DFT results

Calculations on the reaction CH3CH2OH* → CH2CH2OH* + H* on Ru(0001) precovered with 0.6 p-cymene per nm² (1.59 nm² cell, cymene: p-cymene) with harmonic transition-state theory on RPBE//rev-vdW-DF2 yield a lg(k_fwd/s⁻¹) at 200 °C of 4.0, a lg(k_fwd/s⁻¹) at 300 °C of 5.4, a lg(k_fwd/s⁻¹) at 400 °C of 6.4 and a log10 k_b (s⁻¹ per site, unit coverages) at 300 °C of 7.1.
Calculations on the reaction CH3CH(CH3)OH* → CH3C(CH3)OH* + H* on Rh(111) precovered with 3.0 PF3 per nm² (1.01 nm² cell) with harmonic transition-state theory on rev-vdW-DF2 (remark: this method missed its lab check on clean surfaces' barriers; may be too fast, as any rise to the separated fragments isn't counted) yield a lg(k_fwd/s⁻¹) at 200 °C of 5.5, a lg(k_fwd/s⁻¹) at 300 °C of 6.7 and a lg(k_fwd/s⁻¹) at 400 °C of 7.6.
With harmonic transition-state theory on rev-vdW-DF2, we obtain for the reaction Ir(EtCp)(cod)* → Ir(EtCp)* + cod* on Ir(111) precovered with 5.6 NH per nm² (1.61 nm² cell, cod: 1,5-cyclooctadiene) (remark: this method missed its lab check on clean surfaces' barriers; the layer has a lower arrangement that the search missed; the search may have missed a lower arrangement of the layer; the path may rise further; only an estimate, as no saddle converged; may be too fast, as any rise to the separated fragments isn't counted; DFT didn't follow the whole path) a lg(k_fwd/s⁻¹) at 200 °C of -11.6, a lg(k_fwd/s⁻¹) at 300 °C of -7.1, a lg(k_fwd/s⁻¹) at 400 °C of -4.0 and a log10 of the reactive uptake coefficient at 300 °C, excluding site blocking by the layer of -16.2.